Ba₄H₄At₃I [I4mm] | r²SCAN | density: 5.925 g/cm³ | mean distance to the nearest neighbour: 3.025 Å | lattice constant a: 6.756 Å | lattice constant c: 16.09 Å | mean distance from the I site to its 9 nearest neighbours: 3.634 Å